Computed values

compound; system; method; remark; ⁶⁷Zn NMR quadrupolar coupling parameter C_Q [MHz]
amorphous InGaZnO4 of low density (5.24 g/cm³); "Zn atom (bonded to 4 O; 3.31 Å from the defect) at interstitial H (charge -1; as H on metal; nearest metals Zn at 1.6 Å, Zn at 1.7 Å, Ga at 3.0 Å, In at 3.1 Å and Zn at 3.1 Å)"; HSE06 on r2SCAN geometries; "such values missed their lab check; a learned potential made the glass; usually not the lowest form at this charge; includes a lasting rearrangement of the glass"; -12.3